Crystal  Case  Functional  Remark  Initial-state O 1s binding-energy shift (relative to its element's mean in the defect-free film) [eV]  Initial-state O 1s binding-energy shift (relative to the same atom without the defect) [eV]
a-In–Ga–Zn–O with cation ratio In:Ga:Zn = 2:1:1  O atom (bonded to 1 In, 1 Ga and 2 Zn; 2.95 Å from the defect) at an O vacancy holding one H (charge -1; as H on metal; the missing O was bonded to 3 In and 1 Zn; nearest metals Zn at 1.9 Å, In at 2.2 Å, In at 2.2 Å, In at 2.8 Å and Zn at 3.5 Å)  r2SCAN meta-GGA  not checked against measurements; a learned potential made the glass; it may ionize in a larger cell; metals trap two of the electrons, and in HSE06 such forms are almost never as stable as charge +1; without the cell's charged background, about 0.2 eV higher per unit of positive charge; with the core hole its sign may differ  -0.14  0.13
a-In–Ga–Zn–O with cation ratio In:Ga:Zn = 4:1:1  O atom (bonded to 3 In; 3.76 Å from the defect) at an O vacancy holding one H (charge -1; as H on metal; the missing O was bonded to 3 In and 1 Zn; nearest metals Ga at 1.7 Å, In at 1.7 Å, In at 2.5 Å, In at 2.9 Å and Zn at 3.2 Å)  r2SCAN meta-GGA  not checked against measurements; a learned potential made the glass; metals trap two of the electrons, and in HSE06 such forms are almost never as stable as charge +1; without the cell's charged background, about 0.2 eV higher per unit of positive charge; with the core hole its sign may differ  -0.42  -0.06
a-In–Ga–Zn–O with cation ratio In:Ga:Zn = 4:2:3  O atom (bonded to 2 Ga and 1 Zn; to 1 In, 1 Ga and 1 Zn without the defect; 3.33 Å from the defect) at an O vacancy (charge +2; the missing O was bonded to 2 In, 1 Ga and 1 Zn; nearest metals Zn at 1.8 Å, Ga at 2.5 Å, In at 2.6 Å, In at 2.7 Å and Zn at 3.5 Å)  r2SCAN meta-GGA  not checked against measurements; a learned potential made the glass; the structure isn't a minimum in HSE06; without the cell's charged background, about 0.2 eV higher per unit of positive charge; with the core hole its sign may differ  -0.26  0.02
non-crystalline InGaZnO4 formed by cooling at 270 kelvin per picosecond  O atom (bonded to 2 Ga and 1 Zn; 3.95 Å from the defect) at an O vacancy holding two H (charge +2; as one H on metal and a hydroxyl; the missing O was bonded to 1 In, 1 Ga and 2 Zn; nearest metals Ga at 1.8 Å, In at 2.1 Å, Zn at 2.4 Å, Zn at 2.5 Å and In at 3.5 Å)  r2SCAN meta-GGA  not checked against measurements; a learned potential made the glass; without the cell's charged background, about 0.2 eV higher per unit of positive charge; with the core hole its sign may differ  -0.34  0.01
amorphous In-Ga-Zn oxide (In:Ga:Zn = 2:2:1)  O atom (of a hydroxyl; neighbours Zn at 1.99 Å (which has 4 O), In at 2.16 Å (6 O), In at 2.51 Å (6 O); H at 0.971 Å; 0.97 Å from the defect) at interstitial H (charge +1; as a hydroxyl; nearest metals Zn at 2.3 Å, In at 2.5 Å, Zn at 2.6 Å, In at 2.6 Å and In at 2.8 Å)  r2SCAN meta-GGA  not checked against measurements; a learned potential made the glass; without the cell's charged background, about 0.2 eV higher per unit of positive charge; with the core hole its sign may differ  0.59  1.14
amorphous In-Ga-Zn oxide (In:Ga:Zn = 1:1:2)  O atom (bonded to 1 In, 1 Ga and 1 Zn; 3.74 Å from the defect) at interstitial H (charge -1; as a hydroxyl; nearest metals Ga at 2.3 Å, Zn at 2.4 Å, Zn at 2.5 Å, Ga at 2.6 Å and In at 2.8 Å)  r2SCAN meta-GGA  not checked against measurements; a learned potential made the glass; metals trap two of the electrons, and in HSE06 such forms are almost never as stable as charge +1; includes a lasting rearrangement of the glass; without the cell's charged background, about 0.2 eV higher per unit of positive charge; with the core hole its sign may differ  0.21  0.10
amorphous In2O3  O atom (bonded to 3 In; 2.65 Å from the defect) at interstitial H (charge +1; as a hydroxyl; nearest metals In at 2.7 Å, In at 2.7 Å, In at 2.7 Å, In at 2.8 Å and In at 2.9 Å)  r2SCAN meta-GGA  not checked against measurements; a learned potential made the glass; without the cell's charged background, about 0.2 eV higher per unit of positive charge; with the core hole its sign may differ  -0.32  0.08
Ga2O3 in the amorphous state  O atom (bonded to 3 Ga; 2.89 Å from the defect) at an O vacancy holding one H (charge +1; as H on metal; the missing O was bonded to 3 Ga; nearest metals Ga at 1.9 Å, Ga at 2.2 Å, Ga at 2.3 Å, Ga at 3.3 Å and Ga at 3.7 Å)  r2SCAN meta-GGA  not checked against measurements; a learned potential made the glass; without the cell's charged background, about 0.2 eV higher per unit of positive charge; with the core hole its sign may differ  -0.57  0.02
a-In–Ga–Zn–O with cation ratio In:Ga:Zn = 5:1:3  O atom (bonded to 2 In, 1 Ga and 1 Zn; 3.52 Å from the defect) at an O vacancy (charge 0; the missing O was bonded to 4 In; nearest metals In at 1.8 Å, In at 2.2 Å, In at 2.3 Å, In at 2.5 Å and In at 3.7 Å)  r2SCAN meta-GGA  not checked against measurements; a learned potential made the glass; with the core hole its sign may differ  0.04  0.06
amorphous In-Ga oxide (In:Ga = 3:1)  O atom (bonded to 3 In and 1 Ga; 2.88 Å from the defect) at interstitial H (charge +1; as a hydroxyl; nearest metals In at 2.4 Å, Ga at 2.7 Å, In at 2.7 Å, In at 2.8 Å and In at 2.9 Å)  r2SCAN meta-GGA  not checked against measurements; a learned potential made the glass; without the cell's charged background, about 0.2 eV higher per unit of positive charge; with the core hole its sign may differ  0.26  0.01
a-In–Ga–Zn–O with cation ratio In:Ga:Zn = 10:1:1  O atom (bonded to 3 In and 1 Zn; 2.82 Å from the defect) at interstitial H (charge -1; as a hydroxyl; nearest metals Zn at 2.3 Å, Ga at 2.4 Å, In at 2.6 Å, In at 2.6 Å and In at 2.9 Å)  r2SCAN meta-GGA  not checked against measurements; a learned potential made the glass; it may ionize in a larger cell; metals trap two of the electrons, and in HSE06 such forms are almost never as stable as charge +1; includes a lasting rearrangement of the glass; without the cell's charged background, about 0.2 eV higher per unit of positive charge; with the core hole its sign may differ  -0.41  0.16
a-In–Ga–Zn–O with cation ratio In:Ga:Zn = 3:1:2  O atom (bonded to 1 Ga and 3 Zn; 3.78 Å from the defect) at interstitial H (charge -1; as H on metal; nearest metals Zn at 1.7 Å, Ga at 1.8 Å, In at 2.6 Å, Ga at 3.2 Å and Zn at 3.2 Å)  r2SCAN meta-GGA  not checked against measurements; a learned potential made the glass; usually not the lowest form at this charge; without the cell's charged background, about 0.2 eV higher per unit of positive charge; with the core hole its sign may differ  0.05  -0.48
a-In–Ga–Zn–O with cation ratio In:Ga:Zn = 3:1:1  O atom (bonded to 4 In; 3.72 Å from the defect) at interstitial H (charge -1; as a hydroxyl; nearest metals In at 2.7 Å, In at 2.7 Å, In at 3.0 Å, In at 3.3 Å and In at 3.5 Å)  r2SCAN meta-GGA  not checked against measurements; a learned potential made the glass; it may ionize in a larger cell; metals trap two of the electrons, and in HSE06 such forms are almost never as stable as charge +1; without the cell's charged background, about 0.2 eV higher per unit of positive charge; with the core hole its sign may differ  0.01  -0.03
amorphous In-Zn oxide (In:Zn = 1:5)  O atom (bonded to 2 In and 1 Zn; 3.44 Å from the defect) at an O vacancy holding one H (charge -1; as H on metal; the missing O was bonded to 3 In; nearest metals In at 2.1 Å, In at 2.1 Å, In at 2.3 Å, In at 3.5 Å and Zn at 3.5 Å)  r2SCAN meta-GGA  not checked against measurements; a learned potential made the glass; it may ionize in a larger cell; metals trap two of the electrons, and in HSE06 such forms are almost never as stable as charge +1; without the cell's charged background, about 0.2 eV higher per unit of positive charge; with the core hole its sign may differ  -0.44  -0.08
amorphous InZnO_x (In/Zn = 1/2)  O atom (bonded to 1 In and 3 Zn; 3.72 Å from the defect) at an O vacancy (charge +2; the missing O was bonded to 1 In and 3 Zn; nearest metals Zn at 2.0 Å, Zn at 2.2 Å, In at 2.4 Å, Zn at 2.7 Å and Zn at 3.3 Å)  r2SCAN meta-GGA  not checked against measurements; a learned potential made the glass; includes a lasting rearrangement of the glass; without the cell's charged background, about 0.2 eV higher per unit of positive charge; with the core hole its sign may differ  -0.18  0.20
amorphous In-Zn oxide (In:Zn = 1:1)  O atom (bonded to 2 In and 1 Zn; 3.49 Å from the defect) at interstitial H (charge -1; as a hydroxyl; nearest metals In at 2.6 Å, In at 2.7 Å, In at 2.7 Å, Zn at 2.9 Å and Zn at 3.1 Å)  r2SCAN meta-GGA  not checked against measurements; a learned potential made the glass; metals trap two of the electrons, and in HSE06 such forms are almost never as stable as charge +1; includes a lasting rearrangement of the glass; without the cell's charged background, about 0.2 eV higher per unit of positive charge; with the core hole its sign may differ  -0.10  0.21
a-In–Ga–Zn–O with cation ratio In:Ga:Zn = 2:1:2  O atom (bonded to 3 In and 1 Zn; 2.80 Å from the defect) at interstitial H (charge -1; as a hydroxyl; nearest metals Zn at 2.6 Å, In at 2.7 Å, In at 2.7 Å, In at 2.8 Å and Zn at 3.0 Å)  r2SCAN meta-GGA  not checked against measurements; a learned potential made the glass; metals trap two of the electrons, and in HSE06 such forms are almost never as stable as charge +1; includes a lasting rearrangement of the glass; without the cell's charged background, about 0.2 eV higher per unit of positive charge; with the core hole its sign may differ  -0.43  -0.28
a-In–Ga–Zn–O with cation ratio In:Ga:Zn = 5:1:6  O atom (bonded to 2 In and 1 Zn; 2.61 Å from the defect) at interstitial H (charge +1; as a hydroxyl; nearest metals In at 2.5 Å, In at 2.7 Å, In at 2.7 Å, Zn at 2.8 Å and Zn at 3.0 Å)  r2SCAN meta-GGA  not checked against measurements; a learned potential made the glass; without the cell's charged background, about 0.2 eV higher per unit of positive charge; with the core hole its sign may differ  -0.28  -0.07
a-In–Ga–Zn–O with cation ratio In:Ga:Zn = 1:1:4  O atom (bonded to 2 Ga and 2 Zn; to 2 Ga and 1 Zn without the defect; 3.58 Å from the defect) at an O vacancy (charge +2; the missing O was bonded to 1 Ga and 3 Zn; nearest metals Zn at 2.2 Å, Zn at 2.4 Å, Ga at 2.4 Å, Zn at 2.6 Å and Ga at 3.1 Å)  r2SCAN meta-GGA  not checked against measurements; a learned potential made the glass; without the cell's charged background, about 0.2 eV higher per unit of positive charge; with the core hole its sign may differ  0.23  -0.05
amorphous In-Ga oxide (In:Ga = 2:1)  O atom (bonded to 2 In and 1 Ga; 2.46 Å from the defect) at an O vacancy holding two H (charge 0; as two H on metals; the missing O was bonded to 3 In and 1 Ga; nearest metals Ga at 1.9 Å, In at 2.2 Å, In at 2.3 Å, In at 2.5 Å and In at 3.4 Å)  r2SCAN meta-GGA  not checked against measurements; a learned potential made the glass; with the core hole its sign may differ  -0.22  0.03
a-In–Ga–Zn–O with cation ratio In:Ga:Zn = 1:3:6  O atom (bonded to 1 Ga and 3 Zn; 2.69 Å from the defect) at an O vacancy holding one H (charge +1; as H on metal; the missing O was bonded to 1 In, 2 Ga and 1 Zn; nearest metals Ga at 1.8 Å, Zn at 1.9 Å, In at 2.6 Å, Ga at 2.9 Å and Ga at 3.3 Å)  r2SCAN meta-GGA  not checked against measurements; a learned potential made the glass; includes a lasting rearrangement of the glass; without the cell's charged background, about 0.2 eV higher per unit of positive charge; with the core hole its sign may differ  0.52  -0.12
amorphous InGaO_x (In/Ga = 1/1)  O atom (neighbours Ga at 1.86 Å (which has 5 O), In at 2.08 Å (5 O), In at 2.13 Å (6 O), In at 2.48 Å (6 O); 2.78 Å from the defect) at an O vacancy holding two H (charge 0; as two H on metals; the missing O was bonded to 1 In and 2 Ga; nearest metals Ga at 1.8 Å, In at 2.1 Å, Ga at 2.9 Å, Ga at 3.0 Å and Ga at 3.3 Å)  r2SCAN meta-GGA  not checked against measurements; a learned potential made the glass; includes a lasting rearrangement of the glass; with the core hole its sign may differ  -0.36  -0.49
a-In–Ga–Zn–O with cation ratio In:Ga:Zn = 1:4:1  O atom (bonded to 2 Ga and 1 Zn; 2.64 Å from the defect) at an O vacancy (charge +2; the missing O was bonded to 3 Ga; nearest metals Ga at 2.0 Å, Ga at 2.1 Å, Ga at 2.2 Å, Ga at 2.9 Å and Ga at 3.5 Å)  r2SCAN meta-GGA  not checked against measurements; a learned potential made the glass; includes a lasting rearrangement of the glass; without the cell's charged background, about 0.2 eV higher per unit of positive charge; with the core hole its sign may differ  -0.13  0.53